Calculated properties

## MgSrSbCl (space group R-3m), carriers: holes
HSE results
remark: or more
non-SOC HSE06 hole mass in the direction of largest mass: 50 mₑ

## LiIn5Se4S4 (space group P-42m)
HSE06 with spin-orbit coupling results
HSE06 direct–fundamental gap difference including SOC: 0.00 eV
HSE06 band gap reduction due to spin-orbit coupling: 0.08 eV

## K2Li2Zn3S5 (space group I-4), (213) surface
r²SCAN results
E<sub>surf</sub>: 0.38 J m⁻²

## triiron silicide (space group I4/mmm)
r²SCAN results
theoretical density: 7.03 g/cm³
energy above the lowest-energy combination of other phases: 6 meV per atom
atomisation energy per atom: 4.86 eV per atom
density of states at the Fermi level: 0.41 per eV per atom
measured: Fe3Si (cubic, Fm-3m): density = 7.23 g/cm³

## CoScSi (space group Pnma)
r²SCAN results
shear modulus G: 89 GPa
E: 217 GPa

## Ag2HgSiTeSe3 (space group Cm)
r2SCAN+rVV10 results
bulk elastic modulus: 39 GPa

## YCaSrKTe<sub>4</sub> (space group R3m)
r2SCAN+rVV10 results
theoretical bandgap energy: 0.41 eV

## La<sub>6</sub>N<sub>2</sub>H<sub>4</sub>As<sub>5</sub> (space group C2/m)
r2SCAN+D4 results
formation energy per atom: -1.31 eV per atom